formula & symmetry & case & theory & remark & result \\
\hline
substrate-free HfO$_2$ film 8 cation layers thick, cut parallel to the (110) plane of the tetragonal P42/nmc crystal & - & indexed on a 3.6 × 3.6 × 5.2 Å cell, bare & r2SCAN on r2SCAN+rVV10 geometries & not checked against measurements; it may have no barrier to the lower form; only metastable & surface energy per unit area (mean of both faces) 1.86 J m-2; ΔE$_{tot}$ w.r.t. the bulk P21/c phase 524.5 meV per cation; absolute difference in E$_{vac}$ between the top and bottom surfaces 0.01 eV \\
Ru–ligand bond scission in Ru(CH$_3$C(O)CHC(CH$_2$)O)(acac)* yielding Ru(acac)* + CH$_3$C(O)CHC(CH$_2$)O* on Ru(0001) & - & acac: acetylacetonate & rev-vdW-DF2 & the barrier may be too low, as DFT didn't follow the whole path; DFT didn't follow the whole path; an earlier saddle may be higher & Ru–O distance in the transition state, breaking bond 2.94 angstrom; imaginary frequency of the transition state (magnitude, rigid slab) 72 cm⁻¹; net charge on the adsorbate at the saddle point (Bader partitioning) -1.49 e; zero-point energy contribution to the forward activation barrier -0.07 eV \\
amorphous indium gallium zinc oxide with an atomic ratio of In:Ga:Zn = 10:1:1 & - & In atom (with a share of the trapped electrons; neighbours O at 2.16, 2.18 and 2.22 Å; nearest metal In at 2.90 Å; 2.62 Å from the defect) at interstitial H (charge -1; as a hydroxyl; nearest metals In at 2.4 Å, In at 2.5 Å, In at 2.5 Å, In at 2.6 Å and In at 3.1 Å) & HSE06 on r2SCAN geometries & such values missed their lab check, which had only other elements; a learned potential made the glass; it may ionize in a larger cell; metals trap two of the electrons, and in HSE06 such forms are almost never as stable as charge +1; includes a lasting rearrangement of the glass & ¹¹⁵In quadrupolar coupling constant C_Q -239 MHz; quadrupole asymmetry parameter η 0.77 \\
gas-phase reaction SiCl3(NEt2) → SiHCl3 + EtN=CHMe & - & - & CCSD(T)//PBE0-D3(BJ) & not checked against measurements & ΔH(298 K) of reaction 147.9 kJ/mol \\
bare Mo(110) surface & - & reaction pyrrole → C4H4N* + H* (by C-H scission), 1.12 nm² cell, gas at 10 Pa & transition-state theory on optB88-vdW//r2SCAN+rVV10 & r2SCAN+rVV10 missed its lab check on sticking probabilities; assumes that the H is carried off & log10 of the site-normalized net reaction rate in s⁻¹ at 150 °C, with competing channels neglected 4.2; log10 of the site-normalized net reaction rate in s⁻¹ at 250 °C, with competing channels neglected 4.4; log10 of the site-normalized net reaction rate in s⁻¹ at 350 °C, with competing channels neglected 4.4; log10 of the site-normalized net reaction rate in s⁻¹ at 450 °C, with competing channels neglected 4.4 \\
strontium nickel germanide (SrNi$_2$Ge) & P6$_3$/mmc, hexagonal & averaged over orientations, single crystal with fully diffuse surfaces & r2SCAN + SOC + a Boltzmann size-effect model & not checked against measurements; its bulk resistivity comes from a calculation that missed its lab check & 295 K resistivity of a 5 nm-thick film 85.3 micro-ohm cm; 295 K resistivity of a 10 nm-thick film 61.6 micro-ohm cm; 295 K resistivity of a 20 nm-thick film 49.0 micro-ohm cm; 295 K resistivity of a 50 nm-thick film 41.7 micro-ohm cm \\
single gas-phase pair of neutral N and Mo atoms & - & lowest electronic state found, head-on collision, by centre-of-mass energy & scalar-relativistic PBE0 & not checked against measurements & r$_{min}$(E = 1 eV) 1.272 angstrom; r$_{min}$(E = 3 eV) 1.235 angstrom; r$_{min}$(E = 10 eV) 1.143 angstrom; r$_{min}$(E = 30 eV) 1.006 angstrom; r$_{min}$(E = 100 eV) 0.816 angstrom; r$_{min}$(E = 300 eV) 0.627 angstrom \\
single molybdenum atom on free-standing graphene with a divacancy whose 4 rim atoms alternate N, O, N, ... & - & - & HSE06+rVV10 on r2SCAN+rVV10 geometries & not checked against measurements; leaving the opening costs more; a lower state that displaces an atom of the sheet isn't counted & through-sheet diffusion barrier from the deepest site 1.07 eV \\
adsorbed SiF on W(110) & - & - & rev-vdW-DF2 & - & shortest adsorbate-to-substrate Si–W bond distance 2.46 angstrom; intra-adsorbate F–Si bond length 1.61 angstrom \\
Na adatom on a free-standing 1H-WSe$_2$ monolayer with a nearest-neighbour Se divacancy in the top layer & - & - & RPBE on r2SCAN+rVV10 geometries & not checked against measurements & through-sheet diffusion barrier from above, starting at the landing site 6.03 eV; through-layer migration barrier for an atom landing on the lower face, relative to its landing site 5.48 eV \\
gas-phase DEA channel TaCl$_3$(OH) + e⁻ → TaCl$_3$⁻ + OH & - & - & B2GP-PLYP-D3(BJ)//ωB97X-D3(BJ) & not checked against measurements; a ground state's spin is unsure & thermochemical reaction threshold ΔE(0 K) 3.68 eV \\
zinc-blende Ge$_{0.5}$Si$_{0.5}$ & - & B$_\text{Ge}$, ordered model, charge -1 & DFT-PBEsol & - & distance between B and its 4 nearest Si neighbours 2.09 angstrom; force constant k of the B–Si stretch (4 nearest Si atoms) 6.2 eV/Å² \\